Pb4Cd2S3Se3 (C2/m), (010) surface, 18.5 Å film
functional: HISS+SOC
valence band maximum below the vacuum level: 4.97 eV

ScHfGe4 (Amm2)
functional: DFT (r2SCAN)
cell volume per atom: 18.1 A^3/atom

RhSrGe3 (I4mm), neutral Ge-site vacancy (V_Ge) (4-fold site), 25-atom cell, from the pure elements
functional: DFT (LDA)
remark: doubtful: it includes the strain energy of another functional's geometry
defect formation enthalpy ΔH_f: 2.10 eV

K2SrZn2SeS3 (Cm)
functional: hybrid DFT (HSE06)
cell volume per atom: 26.6 A^3/atom

Pt4Rh4V (I4/mmm), (1 1 0) face, 11.5 Å film
functional: hybrid DFT (HSE06)
work function: 5.14 eV

Fe3B2 (P4/mbm), Mn on the Fe site (Mn_Fe) (4-fold site), 1 in 24
functional: DFT (r2SCAN)
substitution energy E_sub: 0.00 eV

Bi4Sc5Se (I4/mmm), (0 0 1) face, 14.6 Å film
functional: HISS
average DOS within approximately ±0.2 eV of the Fermi level: 0.190 states/eV per atom

CoSe2 (Fd-3m), (0 0 1) face, 9.6 Å film
functional: PET-OMat-S (machine-learned potential)
surface energy σ: 0.35 J m⁻²

La3Li3Sb4 (I-43d)
functional: SCAN+rVV10
computed band gap: 0.49 eV

Rh8La3Sr (R3m), neutral Rh-site vacancy (V_Rh) (site 4 of 4), 36-atom cell, from the pure elements
functional: PET-OMAD-S (machine-learned potential)
defect formation enthalpy ΔH_f: 1.54 eV

BiCoZr3 (P21/m), (0 1 0) face, 7.9 Å film
functional: HSEsol
work function: 3.65 eV

MgCa5S6 (C2/m)
functional: r2SCAN+D4
computed band gap: 2.91 eV

Ag8Ir (I4/mmm), neutral Ag-site vacancy (V_Ag) (next to 11 Ag and 1 Ir), 27-atom cell, Ir-rich
functional: BEEF-vdW
remark: doubtful: it includes the strain energy of another functional's geometry
defect formation enthalpy ΔH_f: 0.94 eV

Al8Cu5CoNi2 (Amm2)
functional: DFT (PBEsol)
cell volume per atom: 12.3 A^3/atom

TlMg2 (P31m), neutral Tl-site vacancy (V_Tl) (site 1 of 2), 54-atom cell
functional: hybrid DFT (HSE06)
average DOS within approximately ±0.4 eV of the Fermi level: 0.337 states/eV per atom

Hf3Te2 (I4/mmm), Ir on the Hf site (Ir_Hf) (10-fold site), 1 in 15
functional: rVV10
average DOS within approximately ±0.4 eV of the Fermi level: 0.570 states/eV per atom

Sc4AsSe3 (I4/mmm), P on the As site (P_As), 1 in 4
functional: TM
remark: doubtful: it includes the strain energy of another functional's geometry
substitution energy E_sub: -0.35 eV

MnBaS2O8 (P321), neutral O-site vacancy (V_O) (4-fold site), 36-atom cell
functional: DFT (PBEsol)
net magnetic moment of the simulation cell (spin only): 15 Bohr magnetons
maximum local spin moment: 4.292 Bohr magnetons

InRu2Hf (P4/mmm), neutral Hf-site vacancy (V_Hf), 32-atom cell, from the pure elements
functional: DFT (r2SCAN)
defect formation enthalpy ΔH_f: 5.40 eV

Nb5Se4 (I4/m)
functional: TM
average DOS within approximately ±0.4 eV of the Fermi level: 0.548 states/eV per atom

IrMgP (P21/c)
functional: DFT (PBEsol)
average DOS within approximately ±0.4 eV of the Fermi level: 0.223 states/eV per atom
polycrystalline shear modulus in the Voigt-Reuss-Hill approximation: 62.87 GPa
VRH Young's modulus: 161.1 GPa
Poisson's ratio (Voigt–Reuss–Hill average): 0.281
aggregate compressional wave velocity V_P: 4.802 km/s
shear sound speed (polycrystalline): 2.648 km/s

CsCdTlCl6 (P312)
functional: hybrid DFT (HSE06)
cell volume per atom: 35.3 A^3/atom

Ga7Te10 (R32)
functional: hybrid DFT (HSE06)
computed widest gap in the density of states around E_F: 1.616 eV
computed energy separation between the highest filled and lowest empty states: 1.616 eV

CuSr2Ba (R3m), La on the Sr site (La_Sr) (site 2 of 2), 1 in 14
functional: mBEEF
average DOS within approximately ±0.4 eV of the Fermi level: 1.053 states/eV per atom